Calculated properties

[PBEsol+SOC] lanthanum cerium copper germanide LaCeCu₂Ge₂ in P6̄m2, No. 187: electronic density of states near the Fermi level (within about 0.4 eV) = 1.592 states/eV per atom, maximum atom-resolved spin moment = 0.554 μB, largest orbital moment magnitude on any atom = 0.337 μB
[r2SCAN] In3Ga3AsSb5 in Pmm2: electronic density of states near the Fermi level (within about 0.4 eV) = 0.376 states/eV per atom
[r2SCAN] manganese iron silicide MnFe₂Si in P4₂/mmc, No. 131: electronic density of states near the Fermi level (within about 0.4 eV) = 0.660 states/eV per atom, spin polarization ratio near the Fermi energy = 80.27 %, maximum atom-resolved spin moment = 3.221 μB, ΔE vs. Fm3̄m order = 84.06 meV/atom
[PBEsol] Ir5Ni7 in P3m1: electronic density of states near the Fermi level (within about 0.4 eV) = 1.676 states/eV per atom, spin polarization ratio near the Fermi energy = -7.89 %, maximum atom-resolved spin moment = 0.655 μB
[PBEsol] Mo2As2P in Imm2, Imm2 order with 10% unlike pairs: electronic density of states near the Fermi level (within about 0.4 eV) = 0.283 states/eV per atom, ΔE relative to the Imm2 ordered structure (30% unlike pairs) = 10.23 meV/atom
[PBEsol] Nb2Mo5W5 in P2/c: electronic density of states near the Fermi level (within about 0.4 eV) = 0.494 states/eV per atom
[HSE06+D3(BJ)] ZrSnPt3Se10 in P3m1: electronic density of states near the Fermi level (within about 0.4 eV) = 0.090 states/eV per atom
[r2SCAN] GdCoAl₄ intermetallic in Cmcm, No. 63: electronic density of states near the Fermi level (within about 0.4 eV) = 0.370 states/eV per atom, spin polarization ratio near the Fermi energy = -1.41 %, maximum atom-resolved spin moment = 6.826 μB
[BEEF-vdW] HfSnTe4 in P-3m1, at 8 GPa: electronic density of states near the Fermi level (within about 0.4 eV) = 0.432 states/eV per atom
[HSE06] WTi₃S₇Te in Pm, No. 6: electronic density of states near the Fermi level (within about 0.4 eV) = 0.246 states/eV per atom
[r2SCAN+SOC] In4CuO7 in C2/m, at 4 GPa: electronic density of states near the Fermi level (within about 0.4 eV) = 0.076 states/eV per atom
[PBEsol+SOC] Pd₉Ni₂Au intermetallic in P4/mmm, No. 123: electronic density of states near the Fermi level (within about 0.4 eV) = 1.494 states/eV per atom, maximum atom-resolved spin moment = 0.812 μB, largest orbital moment magnitude on any atom = 0.107 μB
[HSE06] CoNi₃Cu₂ intermetallic in P3̄m1, No. 164: electronic density of states near the Fermi level (within about 0.4 eV) = 0.277 states/eV per atom, spin polarization ratio near the Fermi energy = -19.11 %, maximum atom-resolved spin moment = 2.148 μB
[HSE06] Hf₆PdSn intermetallic in P3, No. 143: electronic density of states near the Fermi level (within about 0.4 eV) = 0.639 states/eV per atom
[LDA] Pt₃Pd₂In intermetallic in Fddd, No. 70: electronic density of states near the Fermi level (within about 0.4 eV) = 0.852 states/eV per atom
[WC] spinel Ni₃Se₄: electronic density of states near the Fermi level (within about 0.4 eV) = 0.651 states/eV per atom
[r2SCAN] Ba₄Pd₄Li₃CuZn₄ in R3m, No. 160: electronic density of states near the Fermi level (within about 0.4 eV) = 0.498 states/eV per atom, modulus of rigidity (Hill average) = 14.97 GPa, Young's modulus E in the Hill approximation = 40.12 GPa, elastic stiffness coefficient c11 = 79.51 GPa, elastic stiffness coefficient c12 = 42.41 GPa, elastic stiffness coefficient c13 = 21.50 GPa
[LAK] ruthenium palladium aluminum germanide Ru₃Pd₃Al₅Ge in Cmm2, No. 35: electronic density of states near the Fermi level (within about 0.4 eV) = 0.206 states/eV per atom
[PBEsol] TiCo₆Al₆ intermetallic in Immm, No. 71: electronic density of states near the Fermi level (within about 0.4 eV) = 1.083 states/eV per atom, spin polarization ratio near the Fermi energy = -35.71 %, maximum atom-resolved spin moment = 0.666 μB
[PBEsol] NbRu4Al3 in P4/mmm: electronic density of states near the Fermi level (within about 0.4 eV) = 0.559 states/eV per atom
[SOGGA] Sc₃IrCuNiAl₃ in P6̄2m, No. 189, at the lattice parameters of Y₃IrCuNiAl₃: electronic density of states near the Fermi level (within about 0.4 eV) = 0.833 states/eV per atom
[PBEsol] Mn₆FeCo₅ intermetallic in Immm, No. 71: electronic density of states near the Fermi level (within about 0.4 eV) = 0.956 states/eV per atom, spin polarization ratio near the Fermi energy = 71.48 %, maximum atom-resolved spin moment = 2.618 μB
[r2SCAN-L] pyrite-type LiO₂, under 5 GPa: electronic density of states near the Fermi level (within about 0.4 eV) = 1.178 states/eV per atom
[r2SCAN] Al8N2P4SbAs in Amm2, -1.5% uniaxial strain along [001]: electronic density of states near the Fermi level (within about 0.4 eV) = 0.039 states/eV per atom, strain energy E_s = 1.051 meV/atom, uniaxial stress (+ tensile, − compressive) = -1.182 GPa